## orthorhombic (Pca2_1) Hf0.5Zr0.5O2(001) ferroelectric capacitor with Ta-terminated TaN(111) electrodes at zero bias, 8 cation planes thick, ordered alloy, rock-salt TaN strained to fit the film, abrupt single-domain model, polarization counted from cubic fluorite, with 1/2 O added and 1/2 H added for each outermost cation at its top interface, polarized toward the top interface
RPBE on r2SCAN+rVV10 geometries results
remark: not checked against measurements; an electrode reconstructed; an electrode reconstructed in the reference capacitor; includes any change in the interface's reconstruction
interface hydroxylation energy vs. O2 and H2 at 0 K, without corrections: -4.29 eV per OH added

## a shorted capacitor of polar (Pca21) Hf0.5Zr0.5O2 (001) between O-ended IrO2(100) electrodes, 8 cation planes thick, ordered alloy, rutile IrO2 strained to fit the film, abrupt single-domain model, polarization counted from cubic fluorite, with 1/2 O added and 1/2 H added for each outermost cation at its top interface, polarized toward the top interface
PBEsol on r2SCAN+rVV10 geometries results
remark: not checked against measurements; the reference film became distorted at an interface; includes any change in the interface's reconstruction
interface hydroxylation energy vs. O2 and H2 at 0 K, without corrections: -2.31 eV per OH added